Computed values

formula	symmetry	case	functional	remark	result
BaPb2Te3	P-3m1	biaxially strained by +1% in the (0001) plane, cell otherwise fixed	GGA-PBEsol	-	hole mass (harmonic mean over directions) 0.281 m_e; median energy of the optical transitions 2.759 eV; energy relative to the unstrained cell 1.745 meV/atom; mean in-plane stress, positive in tension 0.820 GPa
carbon tetrafluoride phase II	-	under an applied pressure of 3 GPa	rVV10	doubtful	hole mass (harmonic mean over directions) 5.941 m_e
NiHgF6	R-3	-	WC	doubtful	hole mass (harmonic mean over directions) 3.468 m_e
C10H10Cl2HgN6O2	P-1	at 3 GPa	r²SCAN+rVV10	-	hole mass (harmonic mean over directions) 1.399 m_e
Se2Te	C2	-	rev-vdW-DF2	doubtful: the gap is so narrow that the bands may be inverted	hole mass (harmonic mean over directions) 0.123 m_e
Rb2SnClBr5	I4mm	-	r2SCAN meta-GGA	doubtful	hole mass (harmonic mean over directions) 1.151 m_e
Zn3In2Se6	R3	-	GGA-PBEsol	-	hole mass (harmonic mean over directions) 0.322 m_e
MgSn5O6	P4mm	biaxially strained by +2% in the (001) plane, cell otherwise fixed	r2SCAN meta-GGA	-	hole mass (harmonic mean over directions) 1.423 m_e
SrIn2O4 (strontium indate)	Ama2	-	GGA-PBEsol	-	hole mass (harmonic mean over directions) 1.147 m_e
C6H6O4	P21	-	r²SCAN+D3(BJ)-ATM	doubtful	hole mass (harmonic mean over directions) 4.231 m_e
C12H30I4N2	C2/m	at 1.5 GPa	GGA-PBEsol	doubtful	hole mass (harmonic mean over directions) 5.626 m_e
Rb2LaSbTe3S	Pm	-	r²SCAN+D3(BJ)+SOC	-	hole mass (harmonic mean over directions) 0.703 m_e